Q: What does PBE give for KPt₂ (space group Fd3̄m)?
A: The V/N is 20.0 Å³/atom.

Task: estimate the HSE06 with spin-orbit coupling result for CsBiF₄ (space group P2₁/c).
Answer: valley splitting energy at the top of the valence band with the HSE06 hybrid functional 0.000 meV